Computed values

Calculations on Nb₃KO₄N₂ (#8) (nonmagnetic calculation) with r²SCAN+rVV10 yield an enthalpy of formation of -2.0 eV/atom.
With r2SCAN, we obtain for Pb₂Rh (#140) an enthalpy of formation of -0.1 eV/atom.
With r2SCAN, we obtain for IrLu₃Ca₆ (#194) an enthalpy of formation of -0.2 eV/atom.
With r2SCAN, we obtain for BeIrCoSi (#216) an enthalpy of formation of -0.6 eV/atom.
With r2SCAN, we obtain for Ni₄BaSi₄ (#87) an enthalpy of formation of -0.5 eV/atom.
Calculations on Ta₂SrNa₂O₇ (#139) with r2SCAN yield an enthalpy of formation of -3.0 eV/atom.
With r2SCAN, we obtain for Pd₃Sc₃GeAs₂ (#189) an enthalpy of formation of -1.2 eV/atom.
With r2SCAN, we obtain for Pd₂ThGd (#38) an enthalpy of formation of -0.8 eV/atom.